Computed values

Q: What does r2SCAN give for trigonal UZr2N3 (P-3m1)?
A: The modulus of elasticity in shear is 146 GPa and the E-modulus is 364 GPa.

Task: estimate the derived from a search for surface states (r2SCAN) result for AlAs (aluminum arsenide).
Answer: surface band gap as a percentage of the bulk gap at the semi-local level 73 %

Q: What does r2SCAN give for cubic Co3Ga (Fm-3m)?
A: The computed energy band gap is 0.00 eV.

Q: What does HSE06 give for orthorhombic AgInTeSe (I212121)?
A: The computed minimum vertical gap between the valence and conduction bands is 0.95 eV.

Task: estimate the HSE06 result for monoclinic Li5TiP3 (P21/c).
Answer: heat of formation -0.87 eV per atom

Task: estimate the r2SCAN result for rhombohedral Li3Al2 (R-3m).
Answer: heat of formation -0.19 eV per atom

Q: What does r2SCAN give for a (112)-oriented surface of tetragonal Sr3SiO5 (tristrontium silicate) (I4/mcm) (remark: on (112), C next to Sr, H to O and Sr)?
A: The ΔE‡_diss(CH4*, r²SCAN) is 0.37 eV, the Ea(CH4(g) dissociative adsorption, r2SCAN) is 0.16 eV and the ETS(CH4 dissociation, r²SCAN) is 0.16 eV.

Task: estimate the r2SCAN result for monoclinic Cr5Te4Se4 (C2/m).
Answer: heat of formation -0.61 eV per atom

Task: estimate the r2SCAN result for rhombohedral Sr3Pt2 (R-3).
Answer: mean atomic volume 29.8 Å³/atom

Task: estimate the r2SCAN result for orthorhombic Cu3PSe2S2 (110) (Pmn21).
Answer: surface formation energy 0.20 J/m2

Q: What does r2SCAN give for triclinic PrBi7Zr6O24 (P1)?
A: The theoretical density is 7.48 g/cm3 and the ΔE vs. competing phases is 33 meV per atom.

Q: What does r2SCAN give for monoclinic Ni3PtSi4 (P21/m)?
A: The heat of formation is -0.53 eV per atom.

Task: estimate the the study of doping limits (r2SCAN, against HSE06's band edges) result for tetragonal Sr2Zn3As2O2 (I4/mmm).
Answer: n-type doping limit below the CBM 0.41 eV, VBM-referenced Fermi energy at the hole-doping limit 0.05 eV and lesser of the p-type doping limit above EV and the n-type doping limit below EC 0.05 eV

Q: What does r2SCAN+rVV10 give for orthorhombic SrNbO3 (Pnma)?
A: The theoretical density is 5.85 g/cm3, the ΔE vs. competing phases is -7 meV per atom, the cohesive energy of the solid is 6.61 eV per atom and the density of states at the Fermi level is 0.26 per eV per atom.

Q: What does r2SCAN give for full-Heusler Fe2NbGa?
A: The largest local moment is 2.21 μ_B, the volume magnetization μ0M is 0.00 T, the absolute value of the spin polarization at EF is 0.00 % and the magnetic energy difference ΔE = E_other − EFM (lowest-energy other order) is -194 meV per magnetic atom.

Q: What does r2SCAN give for orthorhombic W5Al (Cmmm)?
A: The heat of formation is 0.04 eV per atom.

Task: estimate the HSE06 result for rhombohedral La16Ga15AlO48 (R-3).
Answer: mean atomic volume 11.7 Å³/atom

Q: What does r2SCAN+DMFT at 600 K with a fixed double counting give for rhombohedral MnFe6Co (R-3m) (double counting: fixed, kelvin: 600)?
A: The percentage of magnetic-ion-derived states at the poorer edge of the DMFT gap Eg, reported as 0 if Eg is zero or set by a wide band is 0.00 %.

Q: What does r2SCAN+rVV10 give for monoclinic BiSc6Te5 (C2/m)?
A: The bulk modulus K is 69 GPa.

Task: estimate the derived from HSE06, and from the study of self-trapping (r2SCAN+rVV10, with the carrier's self-interaction removed), with any spin-orbit correction result for α-Bi2O2(SeO3).
Answer: computed bandgap with any SOC correction, minus the depth of the hole polaron level 2.53 eV

Task: estimate the PBEsol result for monoclinic V5C2 (C2/c).
Answer: computed energy band gap 0.00 eV

Task: estimate the r2SCAN+rVV10 result for monoclinic Sr2CaUO6 (P21/c).
Answer: mean atomic volume 15.1 Å³/atom

Task: estimate the HSE06 result for cubic HfOS (hafnium oxysulfide) (P213).
Answer: computed minimum vertical gap between the valence and conduction bands 4.77 eV, computed band gap in the presence of spin-orbit coupling 3.89 eV, theoretical density 8.22 g/cm3 and ΔE vs. competing phases 2 meV per atom

Task: estimate the the study of adsorption in HSE06+D4 (starting from r2SCAN's structures) result for rhombohedral Pd3S2 (10-11) (R32).
Answer: energy change on hydrogen adsorption using the HSE06 hybrid functional with Grimme's D4 dispersion -0.30 eV, energy change on sulfur adsorption using the HSE06 hybrid functional with Grimme's D4 dispersion -0.02 eV and HSE06+D4 adsorption energy difference (H minus S) -0.28 eV

Task: estimate the HSE06+D3 result for orthorhombic GeS2 (Fdd2).
Answer: computed energy band gap 3.56 eV
Experimentally, GeS2 (phase not stated) has a band gap of 3.4 eV.

Task: estimate the r2SCAN+rVV10 result for orthorhombic Cs2SbF5 (Cmcm).
Answer: bulk modulus K 27 GPa

Task: estimate the the study of a defect (r2SCAN+rVV10, against HSE06's band edges) result for interstitial H in AgCu3In4Te8 (P1).
Answer: energy of formation of the defect with the Fermi energy at the gap centre, in the growth limit that favours it 1.90 eV

Task: estimate the r2SCAN result for hexagonal BaPd3Ag2 (20-21) (P6/mmm).
Answer: surface formation energy 1.07 J/m2

Q: What does r2SCAN give for Ra3CaO4 (C2/m)?
A: The mean atomic volume is 20.9 Å³/atom.

Task: estimate the r2SCAN result for orthorhombic Zr3GaO (Cmcm).
Answer: degree of elongation of the equilibrium particle shape 1.11, flatness of the equilibrium crystal habit 1.07, Wulff area fraction of the main facet family 33 %, weighted surface energy γ̄ (Wulff shape) 1.748 J/m2, energy of formation of a 5 nm nanocrystal -1.267 eV per atom and sphericity Ψ of the equilibrium particle shape 0.94

Q: What does r2SCAN give for tetragonal Cd6FeO8 (I4/mmm)?
A: The theoretical density is 7.14 g/cm3, the ΔE vs. competing phases is 32 meV per atom and the cohesive energy of the solid is 3.51 eV per atom.

Q: What does r2SCAN give for Ti3PN (Cmcm)?
A: The magnetization M is 0.00 Bohr magnetons per atom.